Computed values

Within DD-PBE0 on HSE06 geometries, the Y–Nb complex (Y$_\text{Hf}$–Nb$_\text{Hf}$) in monoclinic HfO$_2$ (P2$_1$/c) (charge -1, spin 1/2, about C1 symmetry, nucleus: Nb with 7 O at 2.00 to 2.26 Å, part of the defect and with the most spin) (remark: not checked against measurements) is found to have a quadrupole coupling eQVzz/h of ⁹³Nb of -115 MHz.